DFT results

crystal  case  functional  remark  energy change from the bare film (per HF taken up, negative if favorable) [eV]
unsupported 5-cation-layer ZrO$_2$ (111) slab cleaved from the centrosymmetric orthorhombic Pbcn phase  hkl in the 5.0 × 5.6 × 5.2 Å cell setting, 1 HF/48 Å² adsorbed on each face  LDA on r2SCAN+rVV10 geometries  not checked against measurements; the Pbcn crystal isn't quite a minimum; the bare film is only metastable; it may have no barrier to the lower form; only metastable  -2.830